Calculated properties

## BeS2SeTeZn3 (#25)
r2SCAN results
lowest zone-center optical phonon frequency (negative if imaginary): 60.73 1/cm
⟨ε<sub>∞</sub>⟩: 6.215
long-wavelength index of refraction (isotropic average): 2.493

## ScSnSbTe<sub>4</sub> (R3m), uniaxially strained by -2% along [0001]
SCAN+rVV10 results
E(ε) − E(0): 1.747 meV atom⁻¹
uniaxial stress (tension positive): -0.847 GPa